Formula & Symmetry & Method & Result \\
\hline
Ca$_{6}$SnN$_{2}$Se & #123 & HSE06 & formation energy per atom -1.1 eV/atom \\
GeAsP & Pmc21 & r²SCAN, averaged at 300 K & average effective mass of holes 0.70 m_e \\